Simulation summary

Calculations on Hf2ZrNiSi4 (space group Pm, No. 6) with GGA-PBE yield a mean distance from the Zr site to its 8 nearest neighbours of 2.778 Å.